At the r2SCAN+rVV10 shifted to the HSE06 gap level, RbEuPSe4 (space group P2_1/m, no. 11) shows a computed onset above band gap of 0.07 eV, an onset of direct absorption at 10 per μm of 1.71 eV, a direct absorption at 589 nm of 15 per μm and an efficiency of an ideal solar cell 0.5 μm thick by direct absorption of 26.5 %.
At the hybrid DFT (HSE06) level, Y5O4(TeO3)2Cl3 (space group C2/m, no. 12) shows a computed least direct gap of 4.96 eV, a computed band gap with spin-orbit coupling of 4.92 eV and a computed least direct gap with spin-orbit coupling of 4.93 eV.